- La2YSb2 (No. 127), tin substituting for antimony (Sn_Sb), sublattice concentration 1/16: DFT (r2SCAN) ΔE_sub 0.77 eV
- HgIn2PbCl4 (No. 12), tin substituting for indium (Sn_In), sublattice concentration 1/6: DFT (r2SCAN) ΔE_sub 1.29 eV
- Ti3Ta3Ge4 (No. 5), arsenic substituting for germanium (As_Ge) (site 2 of 3), sublattice concentration 1/12: SevenNet-l3i5 (machine-learned potential) ΔE_sub -0.32 eV
- YIrSn (No. 62), copper substituting for iridium (Cu_Ir), sublattice concentration 1/8: DFT (r2SCAN) ΔE_sub 0.94 eV
- CuHg2GaSe4 (No. 82), tin substituting for gallium (Sn_Ga), sublattice concentration 1/5: DFT (PBEsol) ΔE_sub 1.13 eV
- Sr4IrO6 (R-3c), Ag substituting for Ir, 1 in 4: DFT (r2SCAN) (remark: doubtful) ΔE_sub 2.51 eV
- Zr2Ti3NbN6 (No. 156), bismuth substituting for zirconium (Bi_Zr) (site 1 of 2), sublattice concentration 1/8: DFT (PBEsol) ΔE_sub 7.77 eV
- zinc-blende boron nitride, carbon substituting for nitrogen (C_N), sublattice concentration 1/27: DFT (PBEsol) ΔE_sub 4.73 eV
- D022 TaPd3 (I4/mmm), Ag substituting for Pd (site 2 of 2), 1 in 27: DFT (PBEsol) ΔE_sub 1.12 eV
- K3NaCu2P2 (Pm), Ba substituting for K (site 2 of 3), 1 in 12: DFT (r2SCAN) ΔE_sub -0.10 eV
- Y3Pd8Au (No. 8), copper substituting for palladium (Cu_Pd) (site 4 of 4), sublattice concentration 1/24: DFT (PBEsol) (remark: doubtful: the cells may differ in a second way, such as a distortion that only some of them made, so their differences needn't come from the stated change) ΔE_sub 0.24 eV
- TiCoNi2Al4 (P4/mmm), Hf substituting for Ti, 1 in 4: DFT-LDA (remark: doubtful: it includes the strain energy of another functional's geometry) ΔE_sub 0.47 eV